Calculated properties

r2SCAN gives Ni₂FeO₄ [Cmmm, No. 65] a magnetic moment per atom of 0.00 μB per atom.

r2SCAN gives TlLaO₃ [Pnma, No. 62] a magnetic moment per atom of 0.00 μB per atom.

r2SCAN+rVV10 gives Tl₂In₁₀Sn₃Te₁₉ [C2, No. 5] a shear modulus μ of 11 GPa and a modulus of elasticity of 28 GPa.

r2SCAN predicts that Na₂TaNbO₄ [P6̄m2, No. 187] (temperature: 300) has a r2SCAN BTE lattice thermal conductivity along c at 300 K of 3.93 W/m-K.

Boltzmann equation in r2SCAN+U gives CaThV₂O₈ [I4̄, No. 82] (temperature: 300) an average lattice thermal conductivity at 300 K (r2SCAN+U) of 2.56 W/m-K, a minimum over directions of the lattice thermal conductivity κ_l at 300 K from Boltzmann transport using r2SCAN with a Hubbard U correction of 2.30 W/m-K, a r2SCAN+U Boltzmann-transport phonon thermal conductivity anisotropy factor (highest/lowest direction) at T = 300 K of 1.17 and a mean relative phonon linewidth at 300 K (r2SCAN+U) of 2.1 %.

HSE06 predicts that Ba₄Mg₂B₃C₉O₁₅N₉ [R3, No. 146] has an electronic contribution to the dielectric constant of 3.05.

r2SCAN+U predicts that BiMnGaO₅ [Pbam, No. 55] (temperature: 300) (remark: without scattering by spins) has a r2SCAN+U Boltzmann-transport lattice thermal conductivity κ_l along the highest-κ direction at 300 K of 4.52 W/m-K, an orientation-averaged κ_ph at 300 K with all elements monoisotopic (Boltzmann transport, r2SCAN with a Hubbard U correction) of 4.10 W/m-K, a κ_L along a at 300 K (BTE, r2SCAN+U) of 3.80 W/m-K, a lattice thermal conductivity along the b axis at 300 K (BTE, r2SCAN+U) of 3.90 W/m-K and a κ_ph ∥ c (300 K, BTE, r2SCAN with Hubbard U) of 4.52 W/m-K.

r2SCAN+DMFT at 600 K with a fixed double counting, paramagnetic, with an assumed rate for phonons predicts that HfTa₃Fe₅Sb₄ [R3m, No. 160] (double counting: fixed, bands: r2scan, kelvin: 600) has a DMFT-calculated specific electrical resistance at 600 K of 1583 μΩ cm.